Q: What does r2SCAN give for W at the Mo Σ3 (111) symmetric tilt GB with [1-10] tilt axis (bcc) (most favorable segregation site, 1 solute per 0.69 nm²)?
A: The closest W-Mo separation at the solute atom is 2.73 Å, the Bader charge of the W solute is -0.12 e and the atomic volume of the W solute (Voronoi) is 15.7 Å3.